DFT results

GGA-PBE run on niobium chromium phosphide NbCrP in Pnma, (001) face, film thickness 3.7 Å finished: work function = 4.12 eV
GGA-PBEsol run on cubic sodium bismuthide, (110) face, film thickness 13.4 Å finished: work function = 3.47 eV
r²SCAN run on hafnium zirconium nitride HfZr5N6 in C2/m, (100) face, film thickness 13.8 Å finished: work function = 2.06 eV
GGA-PBEsol run on beta-tin silicon in I4_1/amd, (001) face, film thickness 8.6 Å finished: work function = 4.76 eV [measured: Si (Fd-3m): work function = 4.85 eV (single crystal, (001) face, 2x1 reconstructed clean surface)]
PBE+D2 run on FeB-type TiSi in Pnma, (001) surface, 5.0 Å film finished: work function = 4.30 eV
r²SCAN run on K (potassium) in Im-3m, (001) face, film thickness 13.0 Å finished: work function = 2.14 eV [measured: K (Im-3m): work function = 2.2 eV (approximate value, photoelectric)]
GGA-PBE run on strontium cobalt arsenide SrCo2As2 in I4/mmm, (101) face, film thickness 7.5 Å finished: work function = 3.99 eV
vdW-DF-cx run on Mo-Re compound Mo2Re in Fmmm, (100) face, film thickness 6.2 Å finished: work function = 3.66 eV
GGA-PBE run on Al-Cu compound AlCu in P-6m2, (11-20) face, film thickness 13.8 Å finished: work function = 4.11 eV
WC run on strontium aluminum silicide SrAlSi in P-6m2, (11-20) face, film thickness 6.4 Å (remark: doubtful) finished: work function = 3.55 eV
LDA run on Fe (iron) in Fm-3m, (111) face, film thickness 15.7 Å (remark: doubtful) finished: work function = 5.13 eV [measured: Fe (bcc, Im-3m): work function = 4.81 eV (single crystal, (111) face, photoemission)]
GGA-PBEsol run on Co-Ni-Cu compound CoNiCu in Imm2, (010) face, film thickness 7.0 Å finished: work function = 4.91 eV
GGA-PBEsol run on NbP in I41md, (110) surface, 4.7 Å film finished: work function = 4.76 eV
GGA-PBEsol run on nickel thallium sulfide Ni2TlS2 in I4/mmm, (100) face, film thickness 7.4 Å finished: work function = 4.64 eV
AM05 run on Mg-Al compound MgAl4 in C2/m, (001) face, film thickness 6.2 Å finished: work function = 4.04 eV
GGA-PBEsol run on B2 iron monoaluminide, (110) face, film thickness 6.1 Å finished: work function = 4.61 eV
rev-vdW-DF2 run on tungsten molybdenum nitride WMoN2 in Imm2, (100) face, film thickness 8.6 Å finished: work function = 4.67 eV
MS2 run on L12 TaCo3 in Pm-3m, (111) surface, 10.4 Å film finished: work function = 5.06 eV
GGA-PBEsol run on NaCl-type cadmium selenide, (110) face, film thickness 6.0 Å finished: work function = 4.91 eV
GGA-PBEsol run on Ta-W-Ag compound TaW3Ag in Cm, (010) face, film thickness 9.1 Å finished: work function = 4.85 eV
r²SCAN run on CdI2-type iron(II) bromide, two-dimensional (2D) nanosheet, 5 layers thick finished: work function = 5.22 eV
GGA-PBE run on B20 cobalt monogermanide in P2_13, (001) face, film thickness 9.3 Å finished: work function = 4.47 eV
GGA-PBE run on rock-salt yttrium antimonide, (001) face, film thickness 9.3 Å finished: work function = 3.85 eV
GGA-PBE run on Ti-Co-Ag-Al compound Ti2Co4AgAl in Cmmm, (100) face, film thickness 12.1 Å finished: work function = 4.13 eV
LDA run on Y-Pt-Zn compound Y2PtZn in P4/mmm, (110) face, film thickness 12.6 Å finished: work function = 3.67 eV
GGA-PBEsol run on TaN (tantalum nitride), (10-10)-cut slab, ~8 Å thick, outermost Ta replaced by V finished: work function = 3.29 eV
r²SCAN run on Nb-Cd compound NbCd3 in Pm-3m, (111) face, film thickness 4.9 Å finished: work function = 4.15 eV
r²SCAN run on BaPI in Cc, (010) surface, 10.2 Å film (remark: doubtful: the cells may differ in a second way, such as a distortion that only some of them made, so their differences needn't come from the stated change) finished: work function = 4.22 eV
r²SCAN run on As2Se3 (arsenic triselenide), neutral antisite Se on the As sublattice (6-fold site) in a sheet, 30-atom supercell finished: work function = 4.20 eV
GGA-PBE run on rock-salt hafnium nitride in Fm-3m, (001) face, film thickness 9.1 Å finished: work function = 2.29 eV [measured: HfN (Fm-3m): work function = 3.7 eV]
GGA-PBE run on WC-type molybdenum mononitride, (11-20) face, film thickness 5.7 Å finished: work function = 4.34 eV [measured: MoN (phase not stated): work function = 5.33 eV (capacitor top electrode material)]
AM05 run on nickel palladium silicide NiPdSi2 in Pmn2_1, (100) face, film thickness 10.2 Å finished: work function = 4.55 eV